MgIn₂N₂ in R3̄m, rhombohedral; HSE06 with spin-orbit coupling; E_g,dir − E_g (HSE06+SOC): 0.07 eV; HSE06 band gap reduction due to spin-orbit coupling: 0.00 eV
ordered ZnSiSb₀.₅As₁.₅ in C2, monoclinic; HSE06 with spin-orbit coupling; E_g,dir − E_g (HSE06+SOC): 0.00 eV; HSE06 band gap reduction due to spin-orbit coupling: 0.10 eV
SrBiO3 in P21/c; HSE06 with spin-orbit coupling; E_g,dir − E_g (HSE06+SOC): 0.85 eV; HSE06 band gap reduction due to spin-orbit coupling: 0.14 eV
SiSeS in Ima2; HSE06 with spin-orbit coupling; E_g,dir − E_g (HSE06+SOC): 0.27 eV; HSE06 band gap reduction due to spin-orbit coupling: 0.01 eV
Zn2Sn2Sb3As in C2; HSE06 with spin-orbit coupling; E_g,dir − E_g (HSE06+SOC): 0.00 eV; HSE06 band gap reduction due to spin-orbit coupling: 0.19 eV
CsTl₂NbS₄ in I4̄2m, tetragonal; HSE06 with spin-orbit coupling; E_g,dir − E_g (HSE06+SOC): 0.07 eV; HSE06 band gap reduction due to spin-orbit coupling: 0.20 eV
SrPt₄As₆ in C2/c, monoclinic; HSE06 with spin-orbit coupling; E_g,dir − E_g (HSE06+SOC): 0.07 eV; HSE06 band gap reduction due to spin-orbit coupling: -0.07 eV
Cs₂Bi₄Se₇ in P2₁/m, monoclinic; HSE06 with spin-orbit coupling; E_g,dir − E_g (HSE06+SOC): 0.00 eV; HSE06 band gap reduction due to spin-orbit coupling: 0.58 eV